Calculated properties

Within DFT-PBE, osmium (Os) (space group P63/mmc, hexagonal) (under an applied pressure of 2 GPa) is found to have a change in volume of -0.486 %.
A two-dimensional (2D) nanosheet of GeBi2Se2Te2 was studied in rev-vdW-DF2, where its energy of formation equals -0.19 eV/atom.
Within SevenNet-l3i5 (machine-learned potential), Pb2GeS3 (space group P-3m1, trigonal) is found to have a lowest optical phonon at the zone centre (negative if imaginary) of -74.38 cm⁻¹.
Au2AgSn intermetallic (space group P-6m2, hexagonal) (+1.6% biaxial strain in (0001), no Poisson relaxation) was studied in BLYP, where its density of states within about 0.2 eV of the Fermi level equals 0.477 states/eV per atom, its mean Fermi velocity equals 7.574 10⁵ m/s, its energy relative to the unstrained cell equals 3.405 meV/atom and its mean in-plane stress, positive in tension equals 1.512 GPa.